First-principles data

PBEsol run on ZrCoNiZn (F-43m) finished: volume = 13.4 Å³ per atom